InGaZnO<sub>4</sub> with an amorphous structure, O atom (neighbours Ga at 1.85 Å (which has 4 O), Zn at 2.05 Å (4 O), Zn at 2.13 Å (5 O), In at 2.15 Å (5 O); 3.01 Å from the defect) at an O vacancy (charge 0; the missing O was bonded to 1 In, 1 Ga and 1 Zn; nearest metals Ga at 1.8 Å, In at 2.1 Å, Zn at 2.4 Å, Ga at 2.8 Å and Ga at 3.2 Å), 1 eV broadening, energies calibrated against the measured ZnO peak; r²SCAN with a full core hole (remark: such values missed their lab check; a learned potential made the glass; it may ionize in a larger cell); photon energy at which the O K-edge absorption cross section first reaches 0.25 Mb 532.52 eV; O K-edge absorption centroid position in the 528–548 eV window 538.63 eV; oxygen K-edge absorption peak energy (1st of 5 peaks) 534.1 eV; energy of the 2nd of 5 peaks in the O K-edge XANES 535.5 eV; O K-edge XANES peak position (peak 3 of 5) 538.0 eV; O K-edge XAS peak position (4th of 5 peaks) 541.2 eV
Ga<sub>2</sub>O<sub>3</sub> with an amorphous structure, O atom (neighbours Ga at 1.94 Å (which has 5 O), Ga at 2.01 Å (5 O), Ga at 2.04 Å (6 O), Ga at 2.04 Å (5 O)), quenched structure 4, no defects, broadening of 1 eV, energy axis shifted so the ZnO peak matches experiment; LAK with a full core hole on r²SCAN geometries (remark: such values missed their lab check; a learned potential made the glass); photon energy at which the O K-edge absorption cross section first reaches 0.25 Mb 532.60 eV; O K-edge absorption centroid position in the 528–548 eV window 539.09 eV; oxygen K-edge absorption peak energy (1st of 2 peaks) 534.5 eV; energy of the 2nd of 2 peaks in the O K-edge XANES 541.4 eV
In<sub>2</sub>O<sub>3</sub> with an amorphous structure, O atom (neighbours In at 2.11 Å (which has 5 O), In at 2.22 Å (6 O), In at 2.23 Å (6 O), In at 2.26 Å (6 O)), quenched structure 1, no defects, broadening of 1 eV, energy axis shifted so the ZnO peak matches experiment; LAK with a full core hole on r²SCAN geometries (remark: such values missed their lab check; a learned potential made the glass); photon energy at which the O K-edge absorption cross section first reaches 0.25 Mb 531.38 eV; O K-edge absorption centroid position in the 528–548 eV window 538.32 eV; oxygen K-edge absorption peak energy (1st of 3 peaks) 533.0 eV; energy of the 2nd of 3 peaks in the O K-edge XANES 535.5 eV; O K-edge XANES peak position (peak 3 of 3) 537.2 eV
amorphous mixed oxide of indium, gallium and zinc in the atomic proportions 3:1:2, O atom (neighbours Zn at 1.97 Å (which has 4 O), In at 2.10 Å (6 O), In at 2.16 Å (5 O), In at 2.31 Å (5 O)), quenched structure 1, no defects, broadening of 1 eV, energy axis shifted so the ZnO peak matches experiment; LAK with a full core hole on r²SCAN geometries (remark: such values missed their lab check; a learned potential made the glass); photon energy at which the O K-edge absorption cross section first reaches 0.25 Mb 531.60 eV; O K-edge absorption centroid position in the 528–548 eV window 538.45 eV; oxygen K-edge absorption peak energy (1st of 3 peaks) 533.0 eV; energy of the 2nd of 3 peaks in the O K-edge XANES 535.7 eV; O K-edge XANES peak position (peak 3 of 3) 539.8 eV